{"formula": "Ge(110), with one F on each top Ge atom", "case": "etch step (*Ge)GeF3 + H2O(g) → *GeH + GeF3(OH)(g) (H2O breaking the last Ge-Ge back bond; once the site has reacted with 2 F2), 1.36 nm² cell", "xc": "HSE06-D3(BJ)//r2SCAN+rVV10", "remark": "not checked against measurements", "binding energy of the reactant to the surface (negative if bound) [eV]": -0.61}
{"formula": "α-cristobalite SiO2(101) with 4.9 single silanols per nm²", "case": "reaction O-SiH2I* + H2O2 → O-SiHI(OH)* + H2O (oxidant's insertion; following O-H* + SiH2I2 → O-SiH2I* + HI; the grafted Si is bonded to one O of the surface), 1.63 nm² cell", "xc": "RPBE//r2SCAN+rVV10", "remark": "not checked against measurements", "initial-state adsorption energy ΔE_ads (negative if energetically favourable) [eV]": -0.19}